{"compound": "non-crystalline HfO₂ carrying 6.7 OH per nm² of surface", "system": "surface O atom (bonded to Hf, and to Si of the adsorbate; accepting an H bond from O; 1.0 Å below the adsorbate-free surface's top heavy atom) beside reacted SiI4 (split into I3Si (on O) and I (on Hf)), coverage 0.84 per nm²", "method": "r2SCAN on r2SCAN+rVV10 geometries", "remark": "one small patch, and a learned potential made the glass; other products may be lower", "Q_Bader of O (ground state) [e]": -1.51, "atoms-in-molecules (AIM) charge on O with the core vacancy present and its charge counted [e]": -0.89}